AlBNAs in P-6m2 was studied in revPBE+D3(BJ), where its V/N equals 14.4 Å3/atom.